Simulation summary

## monoclinic Ru2CuAl6 in C2/m, (100) surface plane, 12.5 Å film
WC results
mean density of states in a window of roughly ±0.2 eV centred on EF: 0.368 states/eV per atom

## HfTaC2 in R-3m, (11-20) surface, 4.8 Å film
DFT (LDA) results
remark: doubtful
mean density of states in a window of roughly ±0.2 eV centred on EF: 0.519 states/eV per atom

## hexagonal close-packed lutecium
DFT-PBEsol results
mean density of states in a window of roughly ±0.2 eV centred on EF: 1.733 states/eV per atom
Fermi velocity averaged over the Fermi surface: 2.960 10⁵ m/s

## orthorhombic PtPdGeSi in Pmn21
SCAN results
mean density of states in a window of roughly ±0.2 eV centred on EF: 0.236 states/eV per atom

## ZrSi2 in Fddd, (001) surface, 11.2 Å film
DFT (r2SCAN) results
mean density of states in a window of roughly ±0.2 eV centred on EF: 0.432 states/eV per atom

## orthorhombic ordered W0.75Mo0.25 in Immm, (010) surface plane, 6.8 Å film
DFT-PBE results
mean density of states in a window of roughly ±0.2 eV centred on EF: 0.909 states/eV per atom

## MoP2 in Cmc21, (010) surface, 11.2 Å film
DFT-PBE results
mean density of states in a window of roughly ±0.2 eV centred on EF: 0.247 states/eV per atom

## monoclinic VPt2Se6 in C2/m
PBE+D3(BJ) results
mean density of states in a window of roughly ±0.2 eV centred on EF: 0.464 states/eV per atom
degree of spin polarisation around EF: 65.82 %
max. atomic spin moment ms: 1.416 μB

## monoclinic Ru3Co in C2/m
DFT-PBEsol results
mean density of states in a window of roughly ±0.2 eV centred on EF: 1.054 states/eV per atom

## cubic Rb2SbCl6 in Fm-3m
DFT-PBEsol results
mean density of states in a window of roughly ±0.2 eV centred on EF: 0.370 states/eV per atom

## rhombohedral ordered In0.5Ga0.5P in R-3m, (11-20) surface plane, 7.6 Å film
DFT-PBE results
mean density of states in a window of roughly ±0.2 eV centred on EF: 0.286 states/eV per atom

## 1T-TaS2 in P-3m1, sheet, 4 layers
optB88-vdW results
mean density of states in a window of roughly ±0.2 eV centred on EF: 0.523 states/eV per atom

## orthorhombic CoPdGe2 in Pmn21, (100) surface plane, 10.2 Å film
revPBE results
mean density of states in a window of roughly ±0.2 eV centred on EF: 0.499 states/eV per atom

## NiSi, (001) film, about 11 Å thick, with Pd for the outermost Ni
DFT-PBE results
mean density of states in a window of roughly ±0.2 eV centred on EF: 0.321 states/eV per atom

## TiNbRu2 in Fm-3m, (110) surface, 6.6 Å film
DFT (LDA) results
remark: doubtful
mean density of states in a window of roughly ±0.2 eV centred on EF: 0.689 states/eV per atom

## gold, (001) surface plane, 10.2 Å film
RPBE results
mean density of states in a window of roughly ±0.2 eV centred on EF: 0.259 states/eV per atom

## orthorhombic ordered Hf0.5Ti0.5Si2 in Amm2, (010) surface plane, 3.6 Å film
AM05 results
mean density of states in a window of roughly ±0.2 eV centred on EF: 0.954 states/eV per atom

## orthorhombic Fe3Co in Immm
DFT (r2SCAN) results
mean density of states in a window of roughly ±0.2 eV centred on EF: 0.335 states/eV per atom
Fermi velocity averaged over the Fermi surface: 5.486 10⁵ m/s
degree of spin polarisation around EF: -29.40 %
max. atomic spin moment ms: 2.757 μB

## CsCl-type LaHg in Pm-3m, (110) surface, 13.8 Å film
DFT-PBE results
mean density of states in a window of roughly ±0.2 eV centred on EF: 1.340 states/eV per atom

## rhombohedral CoBi2Se4 in R-3m
rev-vdW-DF2 results
mean density of states in a window of roughly ±0.2 eV centred on EF: 0.354 states/eV per atom
degree of spin polarisation around EF: 76.59 %
max. atomic spin moment ms: 0.869 μB

## TiVFe2 in P4/mmm
DFT-PBEsol results
mean density of states in a window of roughly ±0.2 eV centred on EF: 0.939 states/eV per atom
Fermi velocity averaged over the Fermi surface: 2.481 10⁵ m/s
degree of spin polarisation around EF: 59.90 %
max. atomic spin moment ms: 0.544 μB

## rhombohedral PbGeCTe in R3m
rev-vdW-DF2 results
mean density of states in a window of roughly ±0.2 eV centred on EF: 0.242 states/eV per atom
Fermi velocity averaged over the Fermi surface: 12.36 10⁵ m/s

## Co3NiSi4 in P21, (100) surface, 8.9 Å film
DFT-PBEsol results
mean density of states in a window of roughly ±0.2 eV centred on EF: 0.769 states/eV per atom

## NbWMoS6 in Cm, sheet, 2 layers
DFT (LDA) results
mean density of states in a window of roughly ±0.2 eV centred on EF: 0.389 states/eV per atom